With GLLB-SC, we obtain for CuAu-ordered AlGaN2 [P-4m2] (1 + 1 superlattice) a calculated VBM–CBM gap of 4.28 eV.
With DFT-r2SCAN, we obtain for Zn3SSeTe [Cm] a calculated VBM–CBM gap of 1.50 eV.
With DFT-r2SCAN, we obtain for a sheet of MoSTe (two layers, turned 180°, S over a hollow) (remark: doubtful: the gap is so narrow that the bands may be crossed or inverted) a calculated VBM–CBM gap of 0.10 eV.
With DFT-r2SCAN, we obtain for NaLiTaNbO6 [R3, #146] (m/n superlattice, m = 2, n = 2) a calculated VBM–CBM gap of 3.70 eV.
With DFT-PBE, we obtain for vanadium chromium molybdenum nitride (VCrMo2N4) [P-3m1, #164] (m/n superlattice, m = 2, n = 2) (remark: doubtful) a calculated VBM–CBM gap of 0.00 eV.
Calculations on mercury lead magnesium selenide (HgPbMg2Se4) [P3m1, #156] (m/n superlattice, m = 1, n = 1) with MS2 yield a calculated VBM–CBM gap of 0.99 eV.
With DFT-HSE06, we obtain for a 2D slab of Cd2AsBr a calculated VBM–CBM gap of 0.63 eV.
Calculations on a 2D slab of BiSbSTe2 with PBE+D3 yield a calculated VBM–CBM gap of 0.87 eV.
With DFT-HSE06, we obtain for indium aluminum arsenide (InAlAs2) [R3m, #160] a calculated VBM–CBM gap of 1.16 eV.
With PW91, we obtain for YScO3 [P63/mmc] a calculated VBM–CBM gap of 3.19 eV. When YScO3 (phase not stated) is measured, the band gap is 5.8 eV (film, co-sputtered on Ge).
With DFT-PBEsol, we obtain for cadmium mercury selenide (CdHgSe2) [P3m1, #156] a calculated VBM–CBM gap of 0.00 eV.
Calculations on a 2D slab of Bi2Te3 (bismuth telluride) (bilayer, 0° twist, Te atop Te) with RPBE+D3 yield a calculated VBM–CBM gap of 0.90 eV.
With DFT (LDA), we obtain for CoNiSi2Ge2 [R3m] (4 + 4 superlattice) a calculated VBM–CBM gap of 0.00 eV.
Calculations on magnesium cadmium telluride (MgCdTe2) [P-4m2, #115] with GW (G0W0 from PBEsol) yield a calculated VBM–CBM gap of 2.37 eV.
With HSEsol, we obtain for a 2D slab of InSe (indium monoselenide) (180°-twisted bilayer, Se-on-Se stacking) a calculated VBM–CBM gap of 1.91 eV.
Calculations on tantalum niobium molybdenum sulfide (TaNbMo2S8) [Pm, #6] (m/n superlattice, m = 2, n = 2) with rVV10 yield a calculated VBM–CBM gap of 0.00 eV.